Within PBEsol on HSE06 geometries, Lu on Hf's site next to S on O's site in monoclinic HfO2 (P21/c) (charge 0, spin 1/2, on the O site with 3 Hf at a mean 2.08 Å, about C1 symmetry, nucleus: S with 2 O at 2.35 to 2.57 Å, 3 Hf at 2.44 to 2.76 Å and 1 Lu at 2.89 Å, part of the defect and with the most spin) (remark: this charge is never the stable one) is found to have a CQ(³³S) of -27.9 MHz and an integrated spin magnetization in the atom's Voronoi volume of 0.503 electrons.

The S–vacancy pair (S(Ge)–V(Ge)) in germanium (Ge) (at the measured lattice, charge +1, spin 1/2, about Cs symmetry, nucleus: S with 3 Ge at 2.41 Å, part of the defect, 3.95 Å from the atom with the most spin) was studied in PBEsol on HSE06 geometries (remark: probably depends on the cell's size; sensitive to the k-mesh), where its CQ(³³S) equals 20.6 MHz and its integrated spin magnetization in the atom's Voronoi volume equals 0.005 electrons.

The Hf-S pair (Hf(Si)–S(O)) in α-quartz silica (charge +3, spin 1/2, about C1 symmetry, nucleus: S with 1 O at 1.58 Å and 1 Si at 2.34 Å, part of the defect and with the most spin) was studied in r²SCAN on HSE06 geometries (remark: the sign means little, as η is near 1), where its CQ(³³S) equals 35.9 MHz.

Within r²SCAN on HSE06 geometries, the Ag-S pair (Ag(Zn)–S(O)) in zinc oxide (ZnO) (charge 0, spin 1/2, about C3v symmetry, nucleus: S with 3 Zn at 2.27 Å and 1 Ag at 2.32 Å, part of the defect, 2.32 Å from the atom with the most spin) is found to have a CQ(³³S) of -17.6 MHz and an integrated spin magnetization in the atom's Voronoi volume of 0.297 electrons.

Within DD-PBE0 on HSE06 geometries, the N-S pair (N(C)–S(C)) in diamond (carbon) (charge +2, spin 1/2, about C3v symmetry, nucleus: S with 3 C at 1.68 Å and 1 N at 1.98 Å, part of the defect, 1.98 Å from the atom with the most spin) is found to have a CQ(³³S) of 20.5 MHz and an integrated spin magnetization in the atom's Voronoi volume of 0.353 electrons.